Compound  Space group  Case  Theory  Remark  Defect formation enthalpy ΔH<sub>f</sub> [eV]
titanium orthosilicate  I-4  neutral point defect Va<sub>Ti</sub>, 24-atom supercell, referenced to the pure elements  DFT-LDA  doubtful: it includes the strain energy of another functional's geometry  18.64
ordered Sb<sub>2</sub>Se<sub>1.5</sub>Te<sub>1.5</sub>  P1  neutral point defect Te<sub>Sb</sub> (site 3 of 4), 30-atom supercell, referenced to the pure elements  SevenNet-l3i5 (machine-learned potential)  -  0.63
ordered In<sub>0.5</sub>Ga<sub>0.5</sub>N  P3m1  neutral point defect Va<sub>N</sub> (site 3 of 6), 36-atom supercell, referenced to the pure elements  PET-OMat-S (machine-learned potential)  -  0.75
ordered CuIn<sub>0.5</sub>Al<sub>0.5</sub>O<sub>2</sub>  P-3m1  neutral point defect Al<sub>Cu</sub>, 32-atom supercell, referenced to the pure elements  PET-OMat-S (machine-learned potential)  -  -0.60